Task: estimate the HSE06 result for MgZnSnO4 (P4_122, no. 91).
Answer: net magnetic moment 0.00 μB/atom

Q: What does r²SCAN give for Zr3C2 (Fddd, no. 70)?
A: The density is 6.28 g/cm³, the energy above competing phases is -15 meV/atom, the cohesive energy is 7.35 eV/atom and the states at Fermi level is 0.29 per eV per atom.

Q: What does r²SCAN give for the (111) facet of CaPd4Sn2 (P4_2/mnm, no. 136) (remark: perhaps lowered by a distortion)?
A: The surface energy is 1.05 J/m2.

Task: estimate the r²SCAN+D4 result for BiGaSe3 (Ama2, no. 40).
Answer: formation energy -0.54 eV/atom

Task: estimate the r²SCAN+U result for the (110) facet of thortveitite-type zinc pyrovanadate (on: anion).
Answer: adsorption energy of H on an anion -0.51 eV

Task: estimate the r²SCAN+rVV10 result for ordered Mg0.4Cd0.2Zn0.4Se (I-4m2, no. 119).
Answer: net magnetic moment 0.00 μB/atom

Task: estimate the r²SCAN result for ordered Mg0.25Zn0.75S (P-43m, no. 215).
Answer: bulk modulus 73 GPa

Q: What does r²SCAN give for the (110) facet of Nb5S4 (I4/m, no. 87)?
A: The work function is 3.48 eV.